First-principles data

HSE06 run on Ni7Cu2 in P-31m, under 12 GPa pressure (remark: doubtful: the cell isn't fully relaxed) finished: volume = 10.6 Å³ per atom